Calculated properties

At the r2SCAN+rVV10 with HSE06 band edges level, BaZnF4(010)/MgTe2O5(001) shows a valence offset (film less substrate) of -3.55 eV and a conduction offset (film less substrate) of 0.35 eV.
According to r2SCAN+rVV10 with HSE06 band edges, GaP(110)/CuInS2(110) has a valence offset (film less substrate) of 0.05 eV.
According to r2SCAN+rVV10 with HSE06 band edges, F-43m TbNiSb(100) on I-42m Cu2CdSnTe4(001) (remark: 4f levels left out) has a valence offset (film less substrate) of 0.30 eV and a conduction offset (film less substrate) of 0.24 eV.
At the r2SCAN+rVV10 with HSE06 band edges level, CuAlTe2(001)/InAs(100), fit 2 (remark: not checked against measurements) shows a valence offset (film less substrate) of 0.26 eV and a conduction offset (film less substrate) of 2.08 eV.